Computed values

compound & space group & method & aggregate shear-wave velocity V$_S$ [km/s] & θ$_D$ from elastic constants [K] \\
\hline
CO$_4$Si & C222$_1$, no. 20 & MACE-MPA-0 (machine-learned potential) & 4.774 & 705.8 \\
Mg$_2$O$_{10}$SnTi$_3$ & Cm, no. 8 & SevenNet-l3i5 (machine-learned potential) & 3.942 & 571.5 \\